β-Ta<sub>2</sub>H by r2SCAN => ratio of the second-largest to the largest principal plasma energy 0.93, planar-surface α<sub>s</sub> 44 %, luminous transmittance in daylight (200 nm film) 0.00 %, plasmonic quality factor −ε<sub>1</sub>/ε<sub>2</sub> at 555 nm 0.00, power reflection coefficient at 555 nm 50 %, polarization-dependent reflectance difference (555 nm) 2 points
Cs<sub>2</sub>HfS<sub>3</sub> (Cmcm, orthorhombic), temperature: 50 by Boltzmann equation in r²SCAN+rVV10 => r2SCAN BTE lattice thermal conductivity at 50 K, averaged over x, y and z 3.48 W m-1 K-1, minimum over directions of the lattice thermal conductivity κ<sub>l</sub> at 50 K from r2SCAN Boltzmann transport 2.82 W m-1 K-1, ratio of maximum to minimum directional lattice thermal conductivity at 50 K from the Boltzmann transport equation with the r2SCAN functional 1.52, mean phonon Γ/ω at 50 K (r2SCAN BTE) 0.75 %, proportion of κ<sub>L</sub> due to wave-like phonon tunnelling at 50 K (Boltzmann equation, r2SCAN) 0.95 %
jeppeite (K<sub>2</sub>Ti<sub>6</sub>O<sub>13</sub>) (C2/m, monoclinic) by r²SCANh => static ε<sub>r</sub> 32
ScMg8 (Cmcm) by r2SCAN => formation energy per atom 0.0 eV per atom
pyrochlore Nd<sub>2</sub>Sn<sub>2</sub>O<sub>7</sub> by HSE06 => lattice thermal conductivity along the most conductive direction at 300 K from the Boltzmann transport equation with HSE06 4.47 W m-1 K-1
ordered HgTe<sub>0.75</sub>S<sub>0.25</sub> (Pmn2<sub>1</sub>, orthorhombic) by r²SCAN+rVV10 => magnetic moment per atom 0.0 Bohr magnetons per atom
Li<sub>2</sub>MgF<sub>4</sub> (Pbam, orthorhombic) by r²SCAN+rVV10 => rigidity modulus 39 GPa, Young's modulus of elasticity 98 GPa
FeRh<sub>5</sub>Ga<sub>4</sub> (R-3m, rhombohedral) by r2SCAN => cell volume per atom 13 A^3/atom